[HSE06] MgGeP2 [No. 122] (remark: without LO-TO splitting): maximum zone-center phonon frequency (no LO-TO splitting) = 393 cm-1
[HSE06] AlV5 [No. 65], at 5 GPa: computed band-gap energy = 0.00 eV
[LDA] gamma′-Ni4N: density of electronic states g(E) within roughly 0.2 eV on either side of the Fermi level = 1.627 states/eV per atom, spin polarisation of the electronic states near the Fermi level = -32.02 %, largest local magnetic moment (spin contribution) = 0.576 Bohr magnetons
[r2SCAN] TlAlGa4Ni6 [No. 139]: softest optical mode frequency at q = 0 (negative if unstable) = 56.27 cm-1